Simulation summary

compound	case	method	average Bader charge per Ge atom [e]	average Bader charge per Hf atom [e]	average Bader charge per Zr atom [e]	average Bader charge per O atom [e]
Ge-doped polar orthorhombic Hf0.5Zr0.5O2 (Pca2₁) with Ge on 6.25% of cation sites	(001) growth plane, -3% biaxial strain, disorder represented by a single quasi-random Hf15Zr15Ge2O64 supercell	r2SCAN+rVV10	2.50	2.72	2.69	-1.34